Computed values

wurtzite cadmium(II) oxide(11-20) surface, 5.4 Å thin film by HSEsol → electron affinity (EA) 4.68 eV
RbPbTlBr6 (space group P312), (11-20) surface, 7.5 Å film by hybrid DFT (HSE06) → electron affinity (EA) 4.48 eV
CsInBr2 (space group C2/c), (001) surface, 6.7 Å film by sX-LDA → electron affinity (EA) 2.09 eV
Ga5PSb4(100) surface (space group #44), 6.3 Å thin film by DFT (r2SCAN) → electron affinity (EA) 4.63 eV
CrBr2 (chromium dibromide) (space group #136), (001) slab, 9.4 Å thin film by r²SCAN+rVV10 → electron affinity (EA) 4.80 eV
La2Se3 (space group P21/m), (100) surface, 8.2 Å film by DFT (r2SCAN) → electron affinity (EA) 3.63 eV
SrCaNF(11-20) surface (space group #160), 5.4 Å thin film by DFT-PBEsol → electron affinity (EA) 2.21 eV
YMoN3(100) surface (space group #40), 7.4 Å thin film by DFT-PBEsol → electron affinity (EA) 2.79 eV
NiSnBi(11-20) surface (space group #166), 4.2 Å thin film by hybrid DFT (HSE06) (remark: doubtful) → electron affinity (EA) 4.14 eV
HfS2Br2, sulfur-site tellurium (site 2 of 2) in a sheet, on 1 of 12 sublattice sites by TASK → electron affinity (EA) 3.82 eV
Ba2CaMoO6(010) surface (space group #12), 8.8 Å thin film by DFT-PBEsol → electron affinity (EA) 3.28 eV
TaMoReS6 (space group #8), ultrathin sheet, layer number N = 1 by r²SCAN+D3(BJ) → electron affinity (EA) 4.55 eV